Computed values

HSE06 (relaxed in HSE06) run on a-InGaZnO4 containing one excess H2O as molecular water or two hydroxyls, at a site beside a void where it rests at charge 0 as two hydroxyls, with O bonded to Zn at 2.09 Å, In at 2.16 Å, In at 2.56 Å, and O bonded to In at 2.16 Å, In at 2.18 Å (remark: a learned potential made the glass; not checked against measurements, and a related check on crystals missed; one site in one model) finished: energy as two hydroxyls less that as the whole molecule = -0.21 eV